CaF2 in Fm-3m, As on F's site | DD-RSH-CAM (remark: a charge may not be stable) | 0–0 transition energy for electron capture starting from charge state +3 6.79 eV | dFC (electron capture, initial charge state +3) 2.41 eV | vertical emission energy for radiative electron capture by the +3 state 4.38 eV | full width at half maximum of the emission band at 300 K for electron capture at charge +3 0.92 eV
wurtzite zinc oxide, Pd replacing Zn | DD-RSH-CAM | zero-phonon transition energy for hole capture by the q = 0 defect 2.07 eV | Franck-Condon shift dFC for capture of a hole by a center of charge 0 0.89 eV | mean phonon energy of the q → q + 1 hole-capture transition with q = 0 55 meV | lower limit of the Huang-Rhys parameter for hole capture at q = 0 16.1 | classical activation barrier to radiationless hole capture at a centre of charge 0 0.39 eV | PL peak position for radiative hole capture by the 0 charge state 1.18 eV
cubic cadmium sulfide in F-43m, No. 216, As interstitial defect | r²SCAN with HSE06 band edges (remark: a lower state may be missing; a charge may not be stable) | 0–0 transition energy for electron capture starting from charge state +2 1.34 eV | dFC (electron capture, initial charge state +2) 0.45 eV | mean phonon energy of the q → q − 1 electron-capture transition with q = +2 30 meV | lower bound on the HR factor for electron capture at charge +2 15.0 | classical NMP barrier (e⁻ capture, initial charge state +2) 0.44 eV | full width at half maximum of the emission band at 300 K for electron capture at charge +2 0.38 eV
YAG garnet, Ti interstitial defect | DD-RSH-CAM (remark: a lower state may be missing; this method missed its lab check on levels) | 0–0 transition energy for electron capture starting from charge state +4 4.53 eV | dFC (electron capture, initial charge state +4) 1.68 eV | mean phonon energy of the q → q − 1 electron-capture transition with q = +4 75 meV | classical NMP barrier (e⁻ capture, initial charge state +4) 1.21 eV | vertical emission energy for radiative electron capture by the +4 state 2.85 eV | full width at half maximum of the emission band at 300 K for electron capture at charge +4 0.88 eV
4H-SiC in P63mc, Pb on C's site, on the 2b site with 4 Si neighbours at a mean 1.88 Å | DD-RSH-CAM | 0–0 transition energy for electron capture starting from charge state +1 2.09 eV | dFC (electron capture, initial charge state +1) 0.36 eV | mean phonon energy of the q → q − 1 electron-capture transition with q = +1 82 meV | lower bound on the HR factor for electron capture at charge +1 4.5 | classical NMP barrier (e⁻ capture, initial charge state +1) 2.05 eV | vertical emission energy for radiative electron capture by the +1 state 1.73 eV
2H-WSe2 in P63/mmc, Au on W's site | HSE06 | zero-phonon transition energy for hole capture by the q = -1 defect 0.88 eV | Franck-Condon shift dFC for capture of a hole by a center of charge -1 0.07 eV | PL peak position for radiative hole capture by the -1 charge state 0.81 eV | emission linewidth at 300 K for hole capture by the -1 charge state 0.14 eV
In3AlAs4 in P-43m, interstitial P, an ordered alloy | DD-RSH-CAM (remark: a lower state may be missing; this method missed its lab check on levels) | zero-phonon transition energy for hole capture by the q = 0 defect 0.87 eV | Franck-Condon shift dFC for capture of a hole by a center of charge 0 0.76 eV
t-zirconia, Ba replacing Zr | r²SCAN with HSE06 band edges | 0–0 transition energy for electron capture starting from charge state 0 3.49 eV | dFC (electron capture, initial charge state 0) 3.15 eV | mean phonon energy of the q → q − 1 electron-capture transition with q = 0 66 meV | lower bound on the HR factor for electron capture at charge 0 47.6 | classical NMP barrier (e⁻ capture, initial charge state 0) 0.01 eV